Computed values

## rhombohedral cesium lead plutonium oxide CsPb₂PuO₆ in R3, rhombohedral
DFT-r2SCAN results
density-of-states mass of conduction electrons: 16 m_e
effective density of states in the conduction band at 300 K: 1.6e+21 per cm³
energy of the next same-spin conduction band above the lowest conduction band: 0.00 eV
hole effective mass: 1.8 m_e
m_dh*: 6.9 m_e
valence band effective density of states N_v at 300 K: 4.6e+20 per cm³

## tetragonal lanthanum copper arsenide LaCuAs₂ in P4/nmm, tetragonal
DFT-r2SCAN results
dip position in the reflection spectrum: 630 nm
dip reflectance: 38 %

## triclinic sodium copper hydride NaCuH₃ in P1̄, triclinic
r²SCAN shifted to the HSE06 gap results
static refractive index n(0): 1.92
optical permittivity ε_opt: 3.69
refractive index at 589 nm: 2.09
optical anisotropy Δn in the long-wavelength limit: 0.388
double refraction for 589 nm light: 0.591
photon energy at which the direct absorption coefficient reaches 1 μm⁻¹: 2.81 eV

## monoclinic Ca-Cu-Ag compound Ca₄CuAg in C2/c, monoclinic
DFT-r2SCAN results
avg. Bader vol. (Ca): 20.4 Å³
avg. Bader vol. (Cu): 44.6 Å³
avg. Bader vol. (Ag): 57.7 Å³

## orthorhombic molybdenum rhodium boride MoRh₂B₄ in Immm, orthorhombic
DFT-r2SCAN results
g(E_F): 0.25 per eV per atom

## tetragonal CeCdAsO in P4/nmm, tetragonal
DFT-r2SCAN results
bulk modulus: 67 GPa

## monoclinic barium cobalt manganese oxide Ba₃CoMn₂O₉ in C2/m, monoclinic
r²SCAN+U results
barium 5p occupation number per atom: 5.9
occupied Ba 5p band centre relative to the VBM: -10.49 eV
cobalt 3d occupation number per atom: 6.9
occupied Co 3d band centre relative to the VBM: -3.53 eV
manganese 3d occupation number per atom: 4.8
occupied Mn 3d band centre relative to the VBM: -3.79 eV

## rhombohedral lithium gadolinium oxide Li₈GdO₆ in R3̄, rhombohedral
DFT-r2SCAN results
volume: 9.6 Å^3/atom

## hexagonal ordered Sr₀.₅Ca₀.₅As in P6̄2m, hexagonal
r²SCAN+rVV10 results
bulk modulus: 47 GPa

## orthorhombic calcium cobalt silicide CaCo₃Si₂ in Imma, orthorhombic
DFT-r2SCAN results
E_form: -0.40 eV per atom

## orthorhombic barium bismuth oxide Ba₃Bi₂O in Cmcm, orthorhombic
r²SCAN+rVV10 results
barium 5p occupation number per atom: 5.9
centre of gravity of the occupied Ba 5p states with respect to the Fermi energy: -13.28 eV
bismuth 6s occupation number per atom: 1.9
centre of gravity of the occupied Bi 6s states with respect to the Fermi energy: -9.97 eV
bismuth 6p occupation number per atom: 4.3
centre of gravity of the occupied Bi 6p states with respect to the Fermi energy: -1.32 eV

## trigonal calcium silver germanide Ca₃Ag₂Ge in P3̄m1, trigonal
DFT-r2SCAN results
unscreened free-carrier plasma energy ħω_p: 3.32 eV
smallest principal value of unscreened ħω_p: 3.15 eV
lowest plasmon energy ħω_pl: 11.25 eV
−ε_1/ε_2 at 633 nm: 0.49
fraction of incident sunlight absorbed by an opaque specimen: 39 %
visible light transmittance of a 10 nm film: 40 %

## monoclinic Ti-Ir-In compound Ti₆Ir₂In in C2/m, monoclinic, Ir-193 Mossbauer data
DFT-r2SCAN results
iridium isomer shift referenced to metallic iridium: 1.59 mm/s

## triclinic C₂₈H₃₄CuN₄O₆ in P1̄, triclinic
r²SCAN+rVV10 results
energy separation between the spin-up and spin-down valence band maxima: 0.29 eV
conduction band edge splitting ΔE_c between spin channels: 1.36 eV

## tetragonal Ba-Mg-In compound BaMg₂In₂ in P4/mmm, tetragonal
DFT-r2SCAN results
ε_2^inter(3 eV): 10
ε_2^inter(5 eV): 3.1

## triclinic C₁₃H₁₀BrN₅O₈ in P1, triclinic
r²SCAN+rVV10 shifted to the HSE06 gap results
static refractive index n(0): 1.90
optical permittivity ε_opt: 3.60
refractive index at 589 nm: 2.03
optical anisotropy Δn in the long-wavelength limit: 0.608
double refraction for 589 nm light: 0.786
ν_d: 5.7

## trigonal Mg-Ni-In compound Mg₃Ni₄In₂ in P3̄m1, trigonal
DFT-r2SCAN results
unscreened free-carrier plasma energy ħω_p: 5.45 eV
smallest principal value of unscreened ħω_p: 4.76 eV
lowest plasmon energy ħω_pl: 13.49 eV
−ε_1/ε_2 at 633 nm: 0.18
fraction of incident sunlight absorbed by an opaque specimen: 40 %
visible light transmittance of a 10 nm film: 39 %

## orthorhombic Mg-Cu-Au compound Mg₃CuAu₂ in Cmmm, orthorhombic
DFT-r2SCAN results
modulus of elasticity in shear: 34.9 GPa
Young's modulus: 92.2 GPa
Poisson's ratio: 0.32
crystallographic density D_x: 8.75 g/cm^3
bulk modulus: 86.6 GPa
universal anisotropy factor A_U: 2.9

## monoclinic Cr-Mn-Al compound CrMnAl₂₄ in C2/m, monoclinic
DFT-r2SCAN results
EFG tensor eigenvalue V_zz for Cr: -0.29 ×10²¹ V/m²
asymmetry parameter of the electric field gradient at Cr: 0.01
magnitude of e²qQ/h at the Cr site: 1.04 MHz
highest Cr NQR frequency: 0.518 MHz

## tetragonal Ca-Cu-In compound Ca₄CuIn₃ in P4/mmm, tetragonal
DFT-r2SCAN results
modulus of elasticity in shear: 21.0 GPa
Young's modulus: 53.3 GPa
Poisson's ratio: 0.27
crystallographic density D_x: 4.41 g/cm^3
bulk modulus: 38.7 GPa
universal anisotropy factor A_U: 2.4

## tetragonal samarium nickel antimonide SmNi₂Sb₂ in P4/nmm, tetragonal
DFT-r2SCAN results
g(E_F): 0.39 per eV per atom

## rhombohedral Fe-Co-Ni compound Fe₆CoNi in R3̄m, rhombohedral
DFT-r2SCAN results
avg. Bader charge (Fe): 0.11 e
avg. Bader charge (Co): -0.26 e
avg. Bader charge (Ni): -0.41 e

## tetragonal calcium magnesium gold silicide Ca₂MgAu₄Si₃ in P4̄m2, tetragonal
DFT-r2SCAN results
gold 5d occupation number per atom: 9.6
centre of gravity of the occupied Au 5d states with respect to the Fermi energy: -5.53 eV
silicon 3p occupation number per atom: 3.5
centre of gravity of the occupied Si 3p states with respect to the Fermi energy: -3.40 eV

## tetragonal Y-Rh-Ag compound Y₃Rh₂Ag in P4/mmm, tetragonal
DFT-r2SCAN results
avg. Bader charge (Y): 1.60 e
avg. Bader charge (Rh): -1.77 e
avg. Bader charge (Ag): -1.26 e

## rhombohedral Y-Mg-Al compound Y₄Mg₃Al in R3̄m, rhombohedral
DFT-r2SCAN results
absorption cross section per unit volume of a small sphere in water from 400 to 700 nm: 17 μm²/μm³
absorption cross section per unit volume of a small sphere in water from 700 to 1350 nm: 5.9 μm²/μm³

## Cs2Cu2NiF6 in C2/m
r²SCAN+U shifted to the HSE06 gap results
index of refraction along b at a wavelength of 589 nm: 1.63
n_a(589 nm): 1.67
index of refraction at 589 nm for light polarized perpendicular to the ab-plane: 1.78

## orthorhombic calcium protactinium molybdenum oxide CaPa₂MoO₈ in Cmmm, orthorhombic
DFT-r2SCAN results
magnetization: 0.14 T

## Te2SO7 in Pmn21
r²SCAN+rVV10 results
bulk modulus: 37.9 GPa

## monoclinic Rh-Ir-Cu compound Rh₆IrCu in C2/m, monoclinic
DFT-r2SCAN results
g(E_F): 1.02 per eV per atom

## orthorhombic La₃PSe₂ in Immm, orthorhombic
r²SCAN+rVV10 results
bandwidth of hyperbolic dispersion: 0.00 eV
average interband ε₂ between 800 and 2500 nm: 4.1

## monoclinic Ag₂TiTe₃O₁₂ in C2/m, monoclinic
DFT-r2SCAN results
elastic modulus c11: 255 GPa
elastic modulus c12: 66.7 GPa
elastic modulus c13: 91.6 GPa
elastic modulus c22: 247 GPa
elastic modulus c23: 62.4 GPa
elastic modulus c33: 254 GPa

## C9H18S2Te in P21
DFT-HSE06 results
theoretical E_g^dir: 4.16 eV
theoretical band gap in the presence of spin-orbit coupling: 4.10 eV
theoretical minimum direct band gap with spin-orbit coupling: 4.12 eV